Computed values

* Al7InN8 [Cm], Ni_{i}, an ordered alloy: DD-RSH-CAM (remark: a lower state may be missing; less sure for a partly filled d or f shell; this method missed its lab check) transition level above valence band (+2/+1) 3.26 eV, transition level below conduction band (+2/+1) 1.97 eV, transition level above valence band (+1/0) 4.91 eV, transition level below conduction band (+1/0) 0.32 eV
* amorphous phase of In-Ga-Zn-O with 5:1:6 cation stoichiometry, H atom (neighbours Zn at 1.60 Å (which has 3 O), Zn at 1.69 Å (4 O); nearest O at 2.27 and 2.57 Å) at an O vacancy holding one H (charge 0; as H on metal; the missing O was bonded to 2 In and 2 Zn; nearest metals In at 1.8 Å, In at 2.0 Å, In at 2.5 Å, Zn at 2.5 Å and Zn at 2.8 Å): HSE06 on r2SCAN geometries (remark: a learned potential made the glass; it may ionize in a larger cell; this form is never the stable one in HSE06) net s spin on the atom (in its PAW sphere) 0.015 electrons
* single H2 molecule in an interstitial position in amorphous InGaZnO4, mean over sites beside voids: HSE06 hybrid DFT (remark: a learned potential made the glass; not checked against measurements) lowest single-hop barrier (charge 0, from H2 to one H on metal and a hydroxyl) 0.50 eV, lowest single-hop barrier (charge 0, H2 moves to another place) 0.95 eV
* gaseous tetramethoxotin (Sn(OMe)4), Sn atom (bonded to 4 O), isolated molecule: HSE06 ΔSCF on r2SCAN+rVV10 geometries (remark: its calibration, in a metal, may not carry over) core-level Sn 3d5/2 binding energy (from the vacuum level, calibrated to one measured line) 493.01 eV
* ferroelectric orthorhombic (Pca2_1) ZrO2 with 1.56% uncompensated oxygen vacancies (per O site), (001) film at +2% biaxial strain, Zr32O63 cell, single domain, axis 1 the long one and 3 along the polarization as counted from fluorite: r2SCAN+rVV10 (remark: not checked against measurements) elastic constant C11 265 GPa, elastic constant C22 355 GPa, elastic constant C33 323 GPa, elastic constant C23 103 GPa, elastic constant C13 71 GPa, elastic constant C12 81 GPa
* NH2- and H-passivated Si(100)-2×1 with one of each per dimer, lined up on opposite sides of the dimer row, reaction N-H* + Si2Cl6 → N-Si(SiCl3)Cl2* + HCl (first ligand exchange; SiCl3 = trichlorosilyl), 1.18 nm² cell: transition-state theory on HSE06-D3(BJ)//r2SCAN+rVV10 with a ωB97M-V cluster correction (remark: r2SCAN+rVV10 missed its lab check on barriers; the products lie above the transition state) log10 of the rate of crossing the barrier in s⁻¹ (from the gas at 1 Torr, per free site, 100 °C) 4.4, log10 of the rate of crossing the barrier in s⁻¹ (from the gas at 1 Torr, per free site, 200 °C) 3.0, log10 of the rate of crossing the barrier in s⁻¹ (from the gas at 1 Torr, per free site, 300 °C) 2.1, log10 of the rate of crossing the barrier in s⁻¹ (from the gas at 1 Torr, per free site, 400 °C) 1.5, log10 of the rate constant of crossing the barrier in s⁻¹ (from the adsorbed state, 100 °C) 9.1, log10 of the rate constant of crossing the barrier in s⁻¹ (from the adsorbed state, 200 °C) 9.8
* perovskite BaTiO3 with 1 N for O and 1 F for O in 8 formula units, lowest arrangement found, stress-free, space group Cm, pseudocubic axes a ≤ b ≤ c: PBEsol on r2SCAN+rVV10 geometries (remark: not checked against measurements) mean Born effective charge of F along a -1.47 e, mean Born effective charge of F along b -1.47 e, mean Born effective charge of F along c -2.58 e
* Hf in place of one Ni atom 1.7 Å below the Ni/Si-terminated NiSi(111) surface, axes b < a < c, Hf relaxes off the site: r2SCAN+rVV10 on rescaled rev-vdW-DF2 geometries (remark: the same calculation in rev-vdW-DF2 missed its lab check on pure metals; a host atom moved far off its site) substitution energy (Hf taken from solid Hf, Ni returned to ferromagnetic solid Ni) 0.86 eV
* amorphous phase of In-Ga-Zn-O with 1:1:2 cation stoichiometry, O atom (bonded to 2 In and 1 Ga at 1.92 to 2.17 Å), defect-free, quenched sample 2: HSE06 on r2SCAN geometries (remark: such values missed their lab check; a learned potential made the glass; the sign means little, as η is near 1) quadrupole coupling C_Q of ¹⁷O 3.81 MHz
* Al(C2H5)2F(a) → Al(C2H5)2(a) + F(a) on NiAl(110)-Al/Ni: rev-vdW-DF2 (remark: this method puts whole depositions too far uphill) reaction energy (each species adsorbed separately) 0.58 eV
* the reaction MoO(CH2CHCHCH2)* → MoO* + CH2CHCHCH2* on Mo(110): harmonic transition-state theory on r2SCAN+rVV10//rev-vdW-DF2 (remark: the same calculation in rev-vdW-DF2 missed its lab check on barriers; close to its periodic image, so may depend on the cell's size) log10 of the forward rate constant in s⁻¹ (200 °C) 2.3, log10 of the forward rate constant in s⁻¹ (300 °C) 4.3, log10 of the forward rate constant in s⁻¹ (400 °C) 5.7
* conversion of HF and SiF2(CH2SiH3)2 to SiH3(CH3) and SiF3(CH2SiH3) in an aqueous medium, undissociated molecules at 1 mol/L in pure water, no explicit solvent: r2SCAN-D4/SMD//B3LYP-D4 (remark: checked against only a few measurements; the continuum hydrates HF too weakly) Gibbs energy of reaction at 25 °C -127.4 kJ/mol
* a-ZrO2/a-Al2O3 stack, O atom (bonded to 2 Zr at 1.97 to 2.00 Å with an angle of 144°; 6.2 Å from the defect's centre; 5.1 Å into the amorphous ZrO2 from the interface) at an O vacancy (charge 0; 1.7 Å into the amorphous ZrO2 from the interface) in a stack: PBEsol ΔSCF on HSE06 geometries (remark: atoms' shifts narrowly missed their lab check; one small model of the interface) core-level O 1s binding-energy shift (relative to the mean line inside the amorphous ZrO2 without the defect) -0.34 eV, initial-state part of the O 1s shift (relative to the mean line inside the amorphous ZrO2 without the defect) -0.27 eV, final-state (screening) part of the O 1s shift (relative to the mean line inside the amorphous ZrO2 without the defect) -0.07 eV
* the reaction BH3* → BH2* + H* on Ru(0001) precovered with 5.9 Cl per nm², 1.02 nm² cell: harmonic transition-state theory on rev-vdW-DF2 (remark: this method missed its lab check on clean surfaces' barriers; any barrier to entering the layer is left out) log10 of the reaction probability per collision from the gas (300 °C, if the layer doesn't block it) 0.0
* NiAs-type NiBi [P63/mmc], r2SCAN structure: r2SCAN with spin–orbit coupling mean Fermi velocity 6.54 ×10⁵ m/s
* rutile TiO2 [P42/mnm], Ir on Ti's site, with the pure elements as reservoirs: r2SCAN with HSE06 band edges (remark: not checked against measurements) formation energy with Fermi level in mid gap 7.72 eV, most stable charge with Fermi level in mid gap 0.00 e
* C [Fd-3m], in biaxial tension in (100), equal strains in the plane, free along its normal: HSE06 on r2SCAN geometries (remark: not checked against measurements) ideal biaxial strength (estimated at r2SCAN's peak strain) 123.1 GPa
* GaN, W_{i}, net spin 0 μB at charge +6 and 1 μB at charge +5, in a metastable form at charge +5: DD-r2SCAN (remark: the same atoms are lower as another defect; an unsure charge correction; such barriers missed their lab check, and real ones can be far lower) Marcus capture barrier (electron capture at charge +6) 1.89 eV, classical capture barrier from the configuration-coordinate curves (hole capture at charge +5) 0.03 eV, Marcus capture barrier (hole capture at charge +5) 0.03 eV
* SiO2/relaxed Si0.5Ge0.5(001), mean line of the regular Si atoms inside the Si0.5Ge0.5 in a stack: PBEsol ΔSCF on HSE06 geometries (remark: one small model of the interface; the alloy is an ordered stand-in) core-level Si 2p binding energy (from the valence band maximum of Si0.5Ge0.5, calibrated to one measured line) 100.01 eV
* amorphous phase of In-Ga-Zn-O with 4:2:3 cation stoichiometry, O atom (bonded to 2 In and 1 Ga at 1.83 to 2.14 Å), defect-free, quenched sample 4: r2SCAN meta-GGA (remark: such values missed their lab check; a learned potential made the glass) quadrupole coupling C_Q of ¹⁷O 4.90 MHz, field-gradient asymmetry η 0.13
* reaction 8/7 MoSi2(s) + MoI4(g) → 3/7 Mo5Si3(s) + SiI4(g): RPBE//rev-vdW-DF2 (remark: this method missed its lab check, putting depositions too far uphill) electronic reaction energy -0.91 eV, reaction free energy with each gas at 1 bar (200 °C) -0.82 eV, reaction free energy with each gas at 1 bar (300 °C) -0.80 eV, reaction free energy with each gas at 1 bar (400 °C) -0.78 eV
* the gas-phase ion-pair formation e⁻ + PtBr2(CO) → PtBr(CO)⁺ + Br⁻ + e⁻: B2GP-PLYP-D3(BJ)//ωB97X-D3(BJ) (remark: not checked against measurements) thermochemical threshold energy at 0 K 8.55 eV
* a-In-Ga-Zn-O (In:Ga:Zn = 2:3:1) containing an H_i defect, 174-atom sample no. 6: HSE06 (relaxed in HSE06) (remark: a learned potential made the glass; the activation energy is too high, to judge by measurements) long-range migration barrier from the deepest site (charge +1) 1.56 eV
* PtSi [Pnma], V_{Si}: LAK + defect scattering theory (remark: not checked against measurements; the crystal distorts easily, so it may depend on the cell) residual resistivity in the dilute limit (averaged over directions) 17.7 μΩ cm per at.%